r²SCAN+rVV10 predicts that the etch step (*O)2SiF(OH) + HF(g) + NH3(g) → (*O)2SiF2 + H2O(g) + NH3(g) (HF replacing OH, with NH3 as the proton's relay) on amorphous SiO2 (4.1 OH/nm²) (Si site with initial d(Si–F) = 1.59 Å and d(Si–O) = 1.59, 1.61, 1.63 Å, 1.45 nm² supercell) (remark: this method missed its lab check on barriers; a higher saddle may lie on the way; a lower path may exist; one patch of a glass that a learned potential made; one site of one small amorphous model; the products lie above the transition state; the reference surface relaxed to a lower form; the saddle covers only a later part of the step; the surface is metastable, as it has a lower form) has a reaction barrier with respect to the adsorbed reactant of 0.62 eV, a saddle-point energy relative to the separated reactants of -1.12 eV and an overall barrier height with desorption, max(E_j − E_i) for state j after state i of 1.45 eV.